Computed values

quartz (SiO2) in P3_221, No. 154, Ge–N defect pair (Ge_{Si}–N_{O}), charge 0, spin 1/2, about C1 symmetry, nucleus: O with 2 Si at 1.61 Å, 3.13 Å from the atom with the most spin / HSE06 hybrid DFT / principal ¹⁷O hyperfine value (smallest in size) -0.45 MHz / principal ¹⁷O hyperfine value (middle in size) -0.47 MHz / principal ¹⁷O hyperfine value (largest in size) -2.60 MHz / core-polarization part of the isotropic ¹⁷O hyperfine coupling 0.34 MHz
zinc-blende GeSi, Mn interstitial (Mn_{i}) / r2SCAN with HSE06 band edges (remark: a lower state may be missing; less sure for a partly filled d or f shell) / transition level above valence band (+1/0) 0.72 eV / transition level below conduction band (+1/0) 0.38 eV
Ir/H/Ir sandwich with fcc (111) leads and an H coverage of 6.9 atoms/nm², written bottom/top, close-packed rows ∥, the two leads aligned with each other / r2SCAN meta-GGA (remark: an idealized interface) / net Bader charge per area of the H -0.7 e/nm²
scission of the Al-N bond in [Al(OH)3-NH2]⁻ (a model cluster for AlN in alkaline media) by HF2⁻ in aqueous solution, 3 additional explicit water molecules, 1 M etchant, pathway in which the metal first binds the incoming group / DLPNO-CCSD(T)/CBS//B3LYP-D4 plus ωB97M-V/SMD solvation (remark: this method missed its lab check; continuum solvation is poor at so high a charge; includes the metal's uptake of water; the metal may hold too few waters) / Gibbs energy of the reactant complex relative to the separated reactants (25 °C) -24.9 kJ/mol / Gibbs energy of the first transition state relative to the separated reactants (Al-F forms, 25 °C) -10.2 kJ/mol / Gibbs energy of the intermediate relative to the separated reactants (with the bond whole and a new group other than water on the metal, 25 °C) -70.4 kJ/mol / Gibbs energy of the second transition state relative to the separated reactants (Al-N breaks, 25 °C) -64.6 kJ/mol / Gibbs energy of the product complex relative to the separated reactants (25 °C) -76.1 kJ/mol